Calculated properties

B2BaO6Si (No. 1) by r2SCAN -> calculated density 4.29 g/cm^3, ΔE vs. competing phases 60 meV atom⁻¹, E_coh 6.53 eV atom⁻¹
zirconium iron phosphide Zr2FeP2 (No. 194) by r2SCAN (remark: the magnetic order is undecided) -> net magnetic moment μ 0.3 μ_B/atom
RbCrTe3 (P63/mmc) by PBE -> net magnetic moment μ 0.0 μ_B/atom
sodium palladium hydride Na2PdH4 (No. 139) by PBE0 -> calculated smallest direct band-gap energy E_g,dir 4.19 eV, calculated density 2.81 g/cm^3
CrGeO4 (No. 65) by r2SCAN+U -> largest atomic magnetic moment 1.91 μ_B, μ_0M_s 0.41 T, absolute DOS spin polarization at E_F 100 %, FM stabilisation energy against the most favourable competing order 23 meV per magnetic atom
intermetallic CsCo2In9 (No. 191) by r2SCAN -> formation energy from the elements -0.1 eV atom⁻¹
double perovskite Ca2MgO6Te by HSE06 -> calculated smallest direct band-gap energy E_g,dir 5.33 eV
SbSe2TeTl3 (No. 8) by r2SCAN+rVV10 -> calculated density 7.63 g/cm^3, ΔE vs. competing phases 32 meV atom⁻¹, E_coh 2.88 eV atom⁻¹
cesium iron oxide CsFeO2 (No. 122), transition: Néel by r2SCAN linear response, Monte Carlo -> T_N (linear response) 1054 K
cobalt rhenium fluoride CoReF6 (No. 148) by PBE -> calculated smallest direct band-gap energy E_g,dir 0.61 eV
Li2BeF4 (R-3) by G0W0 from r2SCAN, before the exciton -> one-shot GW bandgap before subtracting the exciton binding energy 13.28 eV
intermetallic Li9Al (No. 123) by PBE -> mean atomic volume 19 Å^3/atom
PdGeF8 (C2), gap: HSE06, wavelength: 589, thickness: 500 by r2SCAN with independent particles and HSE06's gap, where absorption reaches 1 per μm (remark: by direct transitions alone, 0.43 eV above the indirect gap) -> E(α = 1 μm⁻¹) 3.14 eV
cesium chromium fluoride CsCrF3 (No. 15) by r2SCAN+U+rVV10 -> mean atomic volume 19 Å^3/atom
potassium sodium gold oxide KNa2AuO2 (No. 58) by r2SCAN -> r2SCAN electronic dielectric constant 3.38
lithium chromium oxide Li2CrO3 (No. 15) by r2SCAN+U -> calculated smallest direct band-gap energy E_g,dir 0.68 eV